[PBE] Ca4ZnO5 (calcium zinc oxide) (I4/mmm), -1.5% uniaxial strain along [001]: E(ε) − E(0) = 1.839 meV per atom, stress along the uniaxial loading direction (positive for tension) = -2.838 GPa